1. gaseous MoOCl(OiPr), name: chloro(isopropoxo)oxomolybdenum: ωB97M-V//ωB97X-D3(BJ) spin multiplicity of the ground state 3
2. gaseous RhH(CO)4, name: tetracarbonylhydridorhodium: ωB97M-V//ωB97X-D3(BJ) spin multiplicity of the ground state 1